Calculated properties

- a-InGaZnO4 at a low density of 5.53 g/cm³, In atom (bonded to 5 O; 3.38 Å from the defect) at an O vacancy (charge 0; the missing O was bonded to 1 In and 2 Ga; nearest metals Ga at 1.5 Å, In at 1.7 Å, Ga at 2.5 Å, Zn at 3.3 Å and In at 3.4 Å): r²SCAN (remark: not checked against measurements; a learned potential made the glass; with the core hole its sign may differ) initial-state In 1s binding energy relative to the average for indium in the defect-free film 0.13 eV, ΔEB(In 1s, initial state) with respect to the same site in the defect-free cell -0.27 eV